| compound | space group | system | theory | remark | result |
|---|---|---|---|---|---|
| titanium niobium germanide (Ti₃NbGe₈) | C222 | neutral vacant Ti site (Va_Ti) (site 2 of 2), 24-atom host supercell | rev-vdW-DF2 | - | electronic DOS in a window of about ±0.4 eV centered on the Fermi energy 0.432 states/eV per atom |
| zirconium tungsten germanide (Zr₂WGe₂) | P4/mbm | - | DFT-PBEsol | - | electronic DOS in a window of about ±0.2 eV centered on the Fermi energy 0.302 states/eV per atom; modulus of rigidity (Hill average) 102.9 GPa; isotropic Young's modulus in the Voigt–Reuss–Hill (VRH) scheme 257.8 GPa; stiffness matrix element C11 295.1 GPa; stiffness matrix element C12 147.3 GPa; stiffness matrix element C13 109.3 GPa |
| Ti4NbGe3 | I4/mcm | (101) surface, 11.3 Å film | DFT-r2SCAN | - | E_vac − EF 3.82 eV |
| (010) Cu₂GeSeTe₂ surface | Imm2 | film thickness 12.3 Å | SCAN+rVV10 | doubtful | electronic DOS in a window of about ±0.2 eV centered on the Fermi energy 0.272 states/eV per atom |
| Zr2TiSn | P4/mmm | neutral Ti vacancy, 32-atom cell, from the pure elements | DFT-HSE06 | doubtful: it includes the strain energy of another functional's geometry | E_form 1.36 eV |
| Li₂Ba₂PSb | P-6m2 | - | DFT-HSE06 | - | calculated band-gap energy 1.33 eV |
| gamma-TiAl | P4/mmm | Ba substituting for Ti, 1 in 16 | DFT-r2SCAN | - | ΔE_sub 4.39 eV |
| Ca₃S₅O | Imm2 | - | MACE-MPA-0 (machine-learned potential) | - | θD from elastic constants 285.1 K |
| (11-20) GaAl₃AsSb₃ surface | P3m1 | film thickness 8.5 Å | r²SCAN+SOC | doubtful: it includes the strain energy of another functional's geometry | surface formation energy 0.52 J/m^2 |
| manganese mercury telluride (MnHgTe₂) | R-3m | - | DFT-PBEsol | - | lattice parameter a 3.801 Å; unit cell dimension c 23.68 Å |
| strontium oxide (Sr₅O₄) | I4/m | (100) face, film thickness 8.2 Å | HISS+SOC | doubtful: the gap is so narrow that the bands may be crossed or inverted | calculated smallest valence-to-conduction band gap at the same k-point 0.808 eV |
| titanium molybdenum silicide (TiMoSi) | Pnma | vanadium dopant on a Mo site, substitution level 1/8 | DFT-PBEsol | - | ΔE_sub -0.37 eV |
| calcium silver germanide (CaAgGe₂) | P2₁/m | - | PET-OMat-S (machine-learned potential) | - | modulus of rigidity (Hill average) 22.17 GPa; isotropic Young's modulus in the Voigt–Reuss–Hill (VRH) scheme 58.52 GPa; Poisson's ratio from the Hill-averaged bulk and shear moduli 0.320; longitudinal wave speed cL in a polycrystal 3.880 km s⁻¹; aggregate shear-wave velocity VS 1.998 km s⁻¹; θD from elastic constants 238.0 K |
| scandium indium gallium nitride (Sc₂In₂GaN₅) | Immm | (010) face, film thickness 4.6 Å | DFT-r2SCAN | - | surface formation energy 1.00 J/m^2 |
| HfV8Mo3 | P3m1 | - | DFT-r2SCAN | - | electronic DOS in a window of about ±0.4 eV centered on the Fermi energy 0.743 states/eV per atom |
| tantalum titanium tin selenide (TaTi₂Sn₂Se₁₀) | P3m1 | As dopant on a Se site (As_Se) (site 9 of 10), substitution level 1/30 | r²SCAN+D3(BJ) | - | electronic DOS in a window of about ±0.4 eV centered on the Fermi energy 0.344 states/eV per atom |
| Zr3MoRh2 | P4/mmm | neutral Mo vacancy, 24-atom cell, from the pure elements | DFT-PBEsol | - | E_form 1.50 eV |
| molybdenum cobalt nickel silicide (MoCoNi₂Si₅) | Imm2 | (100) face, film thickness 3.8 Å | DFT-HSE06 | - | E_vac − EF 4.78 eV |
| Y-Fe-Ga compound Y₃Fe₄Ga₄ | I-43m | - | DFT-r2SCAN | doubtful: it includes the strain energy of another functional's geometry | ΔEf -0.27 eV per atom |
| Fe-Ni-In compound Fe₄NiIn₂ | C2/m | - | DFT-r2SCAN | - | magnetization M 1.52 μB per atom |
| RbNa2TaSe4 | I-42m | As substituting for Se, 1 in 16 | HISS | - | calculated widest gap in the density of states around EF 1.389 eV; calculated occupied-unoccupied gap 1.258 eV; total spin moment ms of the cell 1 Bohr magnetons; largest local magnetic moment (spin contribution) 0.404 Bohr magnetons |
| Y8GaP3Se4 | R-3m | - | SOGGA | - | electronic DOS in a window of about ±0.4 eV centered on the Fermi energy 0.307 states/eV per atom |
| Rh-Ni compound Rh₂Ni₃ | - | (001) slab, parent-cubic {110} orientation, thickness of about 13 Å, with replacement of the outermost nickel by platinum | DFT-PBEsol | doubtful | magnetization M 0.30 μB per atom |
| NaMgAsO₄ | I-4 | Ge dopant on an As site (Ge_As), substitution level 1/5 | Hartree-Fock | doubtful: the run may have ended in a false, metastable or unconverged electronic or spin state | largest local magnetic moment (spin contribution) 0.307 Bohr magnetons |